Simulation summary

Crystal  Symmetry  Case  Theory  Remark  Result
wurtzite GaN  P63mc  Tc on Ga's site, charge +2, spin 1, about C3v symmetry, nucleus: Ga with 4 N at 1.92 to 2.02 Å, 3.24 Å from the atom with the most spin, mean of 6 alike  r2SCAN on HSE06 geometries  -  CQ(⁶⁹Ga) 27.5 MHz; N↑ − N↓ in the atom's Voronoi cell 0.013 electrons
monoclinic Ga2O3  -  pair made of a Ga-site vacancy and Be on the Ga site, charge -1, spin 1/2, on the Ga site with 4 O at a mean 1.84 Å and the Ga site with 6 O at a mean 2.00 Å, about C1 symmetry, nucleus: Ga with 4 O at 1.80 to 1.97 Å, 2.78 Å from the atom with the most spin  DFT-HSE06  this charge is never the stable one; the ground state is unsure  CQ(⁶⁹Ga) 48.6 MHz; η_EFG 0.64; N↑ − N↓ in the atom's Voronoi cell -0.001 electrons; spin-up minus spin-down s occupation in the atom's PAW sphere -0.002 electrons; atomic p spin population ρp (PAW sphere) -0.004 electrons; Nd↑ − Nd↓ in the atom's PAW sphere 0.003 electrons